{"formula": "GaAs", "case": "Si_{Ga}-V_{Ga} associate, charge state 0, Cs symmetry", "xc": "PBEsol at r2SCAN's lattice", "remark": "the ground state's spin is unsure", "average Si–As bond length (4 bonds of the defect Si, 64-site supercell, single k-point) [angstrom]": 2.408}